r2SCAN on HSE06 geometries run on hafnium zirconate (HfZrO4) (Pc, #7), Zr-site La neighboring Hf-site W, polar orthorhombic phase, Hf and Zr in alternate (001) planes, charge -2, spin 3/2, about C1 symmetry, nucleus: W with 6 O at 2.05 to 2.21 Å, part of the defect and with the most spin (remark: transition-metal guests' couplings missed their lab check; the orbital term is left out, and may be large; the isotropic part lacks core polarization; in a test radical the isotropic part was over 25% off the all-electron value) finished: axial ¹⁸³W hyperfine coupling b (A∥ = a + 2b) = -2.49 MHz